First-principles data

1. GaS2 (P-1, no. 2): r2SCAN density ρ 3.12 g/cm³, E_hull (compound itself excluded from the hull) 116 meV atom⁻¹, cohesive energy per atom 3.48 eV atom⁻¹